First-principles data

| Crystal | Symmetry | Theory | Theoretical band gap [eV] |
|---|---|---|---|
| TlF3 | R-3c | r2SCAN | 2.39 |